{"formula": "α-cristobalite SiO2(101) with 4.9 single silanols per nm²", "case": "band of the O-H stretch of hydrogen-bonded OH bonded to Si (the lower in wavenumber of 2 such; one mode per cell) at the reacting site after the step O-HfCl3* + glycol → O-HfCl2(OCH2CH2OH)* + HCl (earlier: HfCl4 binds at O-H and loses Cl as HCl), 1.6 nm² cell", "xc": "r2SCAN+rVV10", "remark": "not checked against measurements; the product may have lower forms", "infrared intensity per cell for polarization perpendicular to the surface [km/mol]": 260}
{"formula": "bare buckled-dimer Si(100)-p(2×2) surface", "case": "band of the rock of CH3 bonded to N (mixed with the antisymmetric deformation of CH3 bonded to N; the highest in wavenumber of 3 such; one mode per cell) at the reacting site after the step SiMe3(NMe2) → SiMe3* + NMe2*, 1.2 nm² surface cell", "xc": "rev-vdW-DF2", "remark": "not checked against measurements; the product may have lower forms", "infrared intensity per cell for polarization perpendicular to the surface [km/mol]": 7.4}
{"formula": "Ge(100)-(2×1) with the dangling bond of each dimer atom saturated by H", "case": "band of the bend of GeH bonded to three Ge (4 modes per cell) at the reacting site after the step Ge-H* + MoO2Cl2 → Ge-MoO2Cl* + HCl, 1.3 nm² surface cell", "xc": "r2SCAN+rVV10", "remark": "not checked against measurements; the product may have lower forms", "infrared intensity per cell for polarization perpendicular to the surface [km/mol]": 0.7}
{"formula": "bare (110) facet of InP", "case": "band of the symmetric C-H stretch of CH3 bonded to Si (3 modes per cell) at the reacting site after the step SiMe3(NMe2) → SiMe3* + NMe2*, 1.5 nm² surface cell", "xc": "DFT-PBEsol", "remark": "not checked against measurements; the product may have lower forms; rough, from few k-points", "IR intensity per cell summed over both in-plane directions [km/mol]": 58}
{"formula": "hydroxylated α-Al2O3(0001), with 15.3 bridging OH per nm²", "case": "band of the C-H stretch of CH bonded to two C (5 modes per cell) at the reacting site after the step O-H* + SiPh(OMe)3 → O-SiPh(OMe)2* + MeOH, 1.4 nm² cell", "xc": "rev-vdW-DF2", "remark": "not checked against measurements; the product may have lower forms", "infrared intensity per cell for polarization perpendicular to the surface [km/mol]": 3.1}
{"formula": "β-Si3N4(0001) with 6.0 NH2/nm² and 6.0 NH/nm²", "case": "band of the bend of NH bonded to Ru and Si (mixed with the bend of CH bonded to two C and Ru; the higher in wavenumber of 2 such; one mode per cell) at the reacting site after the step N-H* + Ru(EtCp)(dmpd) → N-Ru(EtCp)* + Hdmpd (dmpd = 2,4-dimethylpentadienyl), 1.5 nm² surface cell", "xc": "DFT-PBEsol", "remark": "not checked against measurements; the product may have lower forms; rough, from few k-points", "IR intensity per cell summed over both in-plane directions [km/mol]": 8.3}
{"formula": "W(110) (clean)", "case": "band of the twist of CH2 bonded to C and S (mixed with the rock of CH3 bonded to C; one mode per cell) at the reacting site after the step EtSH → SEt* + H* (EtSH dissociates at a bond to H), 1.1 nm² surface cell", "xc": "rev-vdW-DF2", "remark": "not checked against measurements; the product may have lower forms", "infrared intensity per cell for polarization perpendicular to the surface [km/mol]": 0.3}
{"formula": "GaN(10-10), with one NH2 on each top Ga and one H on each top N", "case": "band of the Ga-N stretch of NH bonded to Ga and Hf (mixed with the Ga-N stretch of NH2 bonded to Ga and Hf; one mode per cell) at the reacting site after the step N-H* + HfCl4 → N-HfCl3* + HCl, 1.0 nm² cell", "xc": "rev-vdW-DF2", "remark": "not checked against measurements; the product may have lower forms", "infrared intensity per cell for polarization perpendicular to the surface [km/mol]": 1.2}
{"formula": "hydroxylated monoclinic HfO2(-111), with 2.3 terminal OH and 2.3 bridging OH per nm²", "case": "band of the O-H stretch of weakly hydrogen-bonded OH bonded to Hf (one mode per cell) at the reacting site after the step O-H* + RuCp2 → O-Ru(C5H5)* + CpH, 1.3 nm² cell", "xc": "DFT-PBEsol", "remark": "not checked against measurements; the product may have lower forms", "infrared intensity per cell for polarization perpendicular to the surface [km/mol]": 13}
{"formula": "Al(111) (clean)", "case": "band of the rock of CH3 bonded to Si (mixed with the antisymmetric Si-C stretch of CH3 bonded to Si; the 2nd highest in wavenumber of 3 such; 2 modes per cell) at the reacting site before the step SiMe3* → SiMe2* + Me* (earlier: SiMe3(NMe2) dissociates at its bond to NMe2), 1.1 nm² surface cell", "xc": "rev-vdW-DF2", "remark": "not checked against measurements", "infrared intensity per cell for polarization perpendicular to the surface [km/mol]": 0.2}
{"formula": "Ir(111) (clean)", "case": "band of the C-H stretch of CH3 bonded to N (the higher in wavenumber of 2 such; 4 modes per cell) at the reacting site after the step Hf(NMe2)4 → Hf(NMe2)3* + NMe2*, 1.0 nm² surface cell", "xc": "rev-vdW-DF2", "remark": "not checked against measurements; the product may have lower forms", "infrared intensity per cell for polarization perpendicular to the surface [km/mol]": 50}
{"formula": "amorphous InGaZnO4 with 6.9 OH per nm²", "case": "band of the Zr-O stretch of O bonded to two Zn and Zr (one mode per cell) at the reacting site before the step O-ZrCl3* + H2O → O-ZrCl2(OH)* + HCl (earlier: ZrCl4 binds at O-H and loses Cl as HCl), 1.2 nm² cell", "xc": "r2SCAN+rVV10", "remark": "not checked against measurements; one small patch, and a learned potential made the glass; other bonds also changed, which the equation doesn't show", "infrared intensity per cell for polarization perpendicular to the surface [km/mol]": 110}
{"formula": "H2S/zb-ZnS(110) (one molecule per top-layer Zn, 1/3 dissociated into SH and H)", "case": "band of the torsion of SH bonded to Zn (mixed with the bend of SH bonded to three Zn; the higher in wavenumber of 2 such; one mode per cell), 1.2 nm² surface cell", "xc": "r2SCAN+rVV10", "remark": "not checked against measurements", "infrared intensity per cell for polarization perpendicular to the surface [km/mol]": 0.0}
{"formula": "clean β-Ga2O3(010) surface", "case": "band of the skeletal bend at Mo bonded to Cl and four O (mixed with the skeletal bend at Ga bonded to Cl and three O; one mode per cell) at the reacting site after the step MoO2Cl2 → MoO2Cl* + Cl*, 1.4 nm² surface cell", "xc": "DFT-PBEsol", "remark": "not checked against measurements; other bonds also changed, which the equation doesn't show; the product may have lower forms; less sure, as it couples to atoms that were held", "infrared intensity per cell for polarization perpendicular to the surface [km/mol]": 15}
{"formula": "Mo(110) (clean)", "case": "band of the umbrella of CH3 bonded to three Mo (one mode per cell) at the reacting site after the step Pt(MeCp)Me3 → Pt(MeCp)Me2* + Me*, 1.1 nm² surface cell", "xc": "DFT-PBEsol", "remark": "not checked against measurements; other bonds also changed, which the equation doesn't show; the product may have lower forms", "infrared intensity per cell for polarization perpendicular to the surface [km/mol]": 7.3}
{"formula": "Ru(0001) (clean)", "case": "band of the antisymmetric N-C stretch of CH3 bonded to N (the highest in wavenumber of 3 such; one mode per cell) at the reacting site after the step Ti(NMe2)4 → Ti(NMe2)3* + NMe2*, 1.0 nm² surface cell", "xc": "DFT-PBEsol", "remark": "not checked against measurements; the product may have lower forms", "infrared intensity per cell for polarization perpendicular to the surface [km/mol]": 3.9}
{"formula": "Si0.5Ge0.5(100) with OH on the Si atom and H on the Ge atom of every dimer, alternating sides along the row", "case": "band of the bend of OH bonded to Si (mixed with the Si-O stretch of OH bonded to Si; motion of the slab's own bonds; 2 modes per cell) at the reacting site after the step O-H* + MoO2Cl2 → O-MoO2Cl* + HCl, 1.2 nm² surface cell", "xc": "DFT-PBEsol", "remark": "not checked against measurements; one random arrangement of the alloy; the product may have lower forms; rough, from few k-points", "IR intensity per cell summed over both in-plane directions [km/mol]": 210}
{"formula": "AlN(10-10) with NH2 and H coadsorbed one per site on all first-layer Al and N atoms respectively", "case": "band of the N-H stretch of weakly hydrogen-bonded NH bonded to Al and Hf (one mode per cell) at the reacting site after the step N-H* + Hf(NEtMe)4 → N-Hf(NEtMe)3* + HNEtMe, 0.9 nm² surface cell", "xc": "rev-vdW-DF2", "remark": "not checked against measurements; the product may have lower forms", "infrared intensity per cell for polarization perpendicular to the surface [km/mol]": 0.7}
{"formula": "La2O3(0001) (hexagonal, hydroxylated, 10.0 OH/nm²)", "case": "band of the O-H stretch of weakly hydrogen-bonded OH bonded to three La (the higher in wavenumber of 2 such; one mode per cell) at the reacting site after the step O-HfCl3* + H2O → O-HfCl2(OH)* + HCl (earlier: HfCl4 binds at O-H and loses Cl as HCl), 1.2 nm² surface cell", "xc": "rev-vdW-DF2", "remark": "not checked against measurements; one of several forms of this termination; the product may have lower forms", "infrared intensity per cell for polarization perpendicular to the surface [km/mol]": 13}